According to MACE-MPA-0 (machine-learned potential), intermetallic La2Fe2Ag [Cmmm] (remark: without LO-TO splitting) has an ω_max(Γ) of 162 1/cm.

According to optB88-vdW, normal spinel Fe2O4Ti has a density of states within about 0.4 eV of the Fermi energy of 0.502 states/eV per atom, a spin polarization around the Fermi energy of -99.81 % and a largest atomic spin magnetic moment of 3.556 Bohr magnetons. In the lab, Fe2O4Ti (phase not stated) shows an ordered moment of 4.2 μB (for Fe, 4.2 K).

At the SCAN+rVV10 level, Tl4SnSe8 (thallium tin selenide) [R3m] (uniaxial strain ε = -1.5% along [0001]) shows an E(ε) − E(0) of 1.128 meV/atom and an applied uniaxial stress (σ > 0 for tension) of -0.796 GPa.

According to PET-OMAD-S+D3(BJ) (machine-learned potential), H8Si [I-4m2] (pressurized to 1 GPa) has a frequency of the lowest Γ-point optical mode (negative values denote imaginary frequencies) of 94.51 1/cm.

According to MACE-MPA-0 (machine-learned potential), Ta2Cr2AlC3 (tantalum chromium aluminum carbide) [P63/mmc] has a C44 of 150.7 GPa, a Poisson's ratio (Voigt–Reuss–Hill average) of 0.225, a polycrystalline longitudinal sound velocity of 6.447 km s⁻¹, an aggregate shear-wave velocity VS of 3.842 km s⁻¹ and a Debye temperature ΘD from the average sound velocity of 565.0 K.

According to DFT-r2SCAN, intermetallic Y3Au2Mg3 [P-62m] has a density ρ of 6.124 g/cm3, an average nearest-neighbor distance ⟨dNN⟩ of 3.039 Å, a lattice parameter a of 7.855 Å, a lattice parameter c of 3.723 Å and a mean Mg-site bond distance (CN = 12) of 3.352 Å.

At the DFT-PBEsol level, intermetallic ZrTa3Zn2 [Fmm2] shows a mean atomic volume of 16.9 Å3/atom.

According to PET-OMat-S (machine-learned potential), intermetallic Mn5Fe2Co7 [P4/mmm] has a shear modulus (VRH average) of 92.09 GPa, an E_VRH of 232.6 GPa, a C11 of 250.3 GPa, a C12 of 120.9 GPa, a C13 of 119.8 GPa and a C33 of 247.6 GPa.